## wurtz-kesterite ZnAg2SiS4(010) surface
r2SCAN meta-GGA results
E_surf: 0.3 J m⁻²

## tetragonal Cd4AgO4(310) surface (I4/m)
GGA-PBEsol results
remark: perhaps lowered by a distortion
E_surf: 0.6 J m⁻²

## orthorhombic ordered Cd0.5Zn0.5S(120) surface (Pna21)
r2SCAN+rVV10 results
E_surf: 0.6 J m⁻²

## hexagonal MgYBa2Sb3(10-13) surface (P63/mmc)
r2SCAN meta-GGA results
remark: may be polar
E_surf: 0.7 J m⁻²

## CaGe4Se5 (P1), (210) surface
r2SCAN+rVV10 results
E_surf: 0.4 J m⁻²

## orthorhombic MoVHf(013) surface (Imma)
r2SCAN meta-GGA results
E_surf: 2.6 J m⁻²

## La2TiIr4Si3 (P-4m2), (104) surface
r2SCAN meta-GGA results
E_surf: 1.7 J m⁻²

## cubic SnPd2Li(111) surface (Fm-3m)
r2SCAN meta-GGA results
E_surf: 1.0 J m⁻²

## rhombohedral Pb2Ge3Te5(10-17) surface (R3m)
r2SCAN+rVV10 results
E_surf: 0.4 J m⁻²

## cubic SnAlPt6(111) surface (Fm-3m)
r2SCAN meta-GGA results
E_surf: 1.6 J m⁻²

## cubic W3V(110) surface (Fm-3m)
r2SCAN meta-GGA results
E_surf: 3.4 J m⁻²

## orthorhombic Ga3Pt5(221) surface (Cmmm)
r2SCAN meta-GGA results
E_surf: 1.2 J m⁻²

## orthorhombic Ta9As(001) surface (Cmcm)
r2SCAN+rVV10 results
E_surf: 2.3 J m⁻²

## hexagonal potassium magnesium phosphate (KMgPO4) (P63), (10-10)-oriented surface
GGA-PBEsol results
remark: perhaps lowered by a distortion
E_surf: 0.7 J m⁻²

## orthorhombic Ta2Zr6Hf2O21(100) surface (Ima2)
r2SCAN meta-GGA results
remark: may be polar
E_surf: 2.6 J m⁻²

## cubic ordered Mg0.25Cd0.75(221) surface (Pm-3m)
r2SCAN meta-GGA results
E_surf: 0.6 J m⁻²